Benchmark for Ag2(NH3)4SO4 (P-421c)

C11
- lab: 34.09 GPa (single crystal, 293 K)
- calculated, r2SCAN+rVV10: 40.8 GPa
- calculated, r2SCAN+rVV10 and r2SCAN: 40.7 GPa

C33
- lab: 42.57 GPa (single crystal, 293 K)
- calculated, r2SCAN+rVV10: 58.7 GPa
- calculated, r2SCAN+rVV10 and r2SCAN: 58.7 GPa